Within r²SCAN+rVV10, α-cristobalite SiO2(101) with 4.9 single silanols per nm², after replacing 0.6 OH per nm² by Cl (1.63 nm² cell) is found to have a highest occupied energy level of the slab with respect to vacuum of -8.26 eV and a CBM of the slab vs. vacuum of -1.60 eV.
HBr-covered Si(100), 6.8 molecules/nm² adsorbed on the clean p(2×2) buckled-dimer reconstruction (cell area 1.18 nm²) was studied in HSE06//r²SCAN+rVV10 (remark: a rebuilt layer, which a real surface needn't reach; r2SCAN+rVV10 missed its lab check on level shifts), where its highest occupied energy level of the slab with respect to vacuum equals -6.33 eV and its CBM of the slab vs. vacuum equals -4.31 eV.